Calculated properties

formula; space group; system; theory; remark; result
R-type MoS2 homobilayer switching from AbA BcB to AbA CaC stacking by interlayer sliding; -; under 1 GPa of vertical compressive stress, atomic planes lettered upward, capitals mark anions; rev-vdW-DF2; "not checked against measurements; sensitive to the choice of valence shells"; "sliding energy barrier 22.40 meV per unit cell; sliding barrier per area ΔE/A 2.585 meV/Å^2; maximum interlayer shear stress 715 MPa"
Ti(cyclo[CCHCHCHCHCH]) adsorbed on Al-terminated Al3Ti(110); -; -; rev-vdW-DF2; -; "shortest Ti-Ti bond length at the adsorbate/surface interface 2.61 angstrom; shortest Ti–Al bond length between adsorbate and surface 2.73 angstrom; shortest C–Al bond length between adsorbate and surface 2.01 angstrom; d_max(Ti-C) within the adsorbate 2.40 angstrom; length of the longest C-C bond within the adsorbed species 1.46 angstrom"
an isolated pair of neutral Rb and Mo atoms; -; lowest electronic state found, head-on collision, by centre-of-mass energy; scalar-relativistic PBE0; not checked against measurements; "distance of closest approach at 1 eV 2.411 angstrom; distance of closest approach at 3 eV 2.101 angstrom; distance of closest approach at 10 eV 1.749 angstrom; distance of closest approach at 30 eV 1.465 angstrom; distance of closest approach at 100 eV 1.164 angstrom; distance of closest approach at 300 eV 0.907 angstrom"
first transition state in the aqueous cleavage of the Si-O bond of Si(OH)3-OGe(OH)3 (a cluster model of SiGe's oxide) by water (helped by H3PO4); -; "3 further explicit waters, etchant at 1 mol/L, associative path; at this point: Si-O forms"; ωB97M-V/SMD//B3LYP-D4; -; "Wiberg bond index of the Si–O bond to the leaving group 0.73; IAO-derived charge of the silicon center 1.90 e; IAO charge q(O) of the leaving atom -0.98 e; Si-O Wiberg bond order (forming bond) 0.22"
ordered Hf0.5Zr0.5O2; Pc; silicon dopant on a hafnium site paired with the oxygen self-interstitial, polar orthorhombic phase, Hf and Zr in alternate (001) planes, charge +2, on the O site with 2 Hf at 2.13 to 2.25 Å and 2 Zr at 2.13 to 2.26 Å, atom: O with 1 O at 1.48 Å, 1 Hf at 2.06 Å and 1 Zr at 2.21 Å, part of the defect; r2SCAN ΔSCF; such values missed their lab check; "ΔE_B(O 1s) relative to the perfect-crystal O site average 2.67 eV; O 1s BE shift due to initial-state effects, relative to the pristine bulk value averaged over O sites 2.51 eV; core-hole screening component of the O 1s XPS chemical shift with respect to the mean over oxygen sites in the defect-free crystal 0.16 eV"
the reaction Ni(tmeda)Cl2* → Ni(CH3N(CH2)CH2CH2N(CH3)CH3)Cl2* + H* on Ni/Si-terminated NiSi(111); -; tmeda: tetramethylethylenediamine; harmonic transition-state theory on RPBE//rev-vdW-DF2; "may be bound too weakly, as this method favours another spin; it probably has a faster way to split"; "log10 of the forward rate constant in s⁻¹ at 200 °C -6.9; log10 of the forward rate constant in s⁻¹ at 300 °C -3.6; log10 of the forward rate constant in s⁻¹ at 400 °C -1.3; log10 of the reverse reaction rate per site in s⁻¹ at unit coverages and 300 °C -14.7; log10 γ at 300 °C, γ = reaction probability per gas-surface collision -16.8"
Mo; Im-3m; substitutional lithium atom; RPBE on r2SCAN geometries; not checked against measurements; heat of solution of Li from bulk lithium 1.10 eV
ZrO2 in non-crystalline form; -; one H2 molecule, lowest-energy site in one cell, centered 2.45 Å from the nearest atom of the pristine glass, shortest contact H–O 2.38 Å; r2SCAN on r2SCAN+rVV10 geometries; "not checked against measurements; a learned potential made the glass; for the intact gas, which may also react with the glass"; incorporation energy E_inc (free-gas reference, negative means bound) 0.22 eV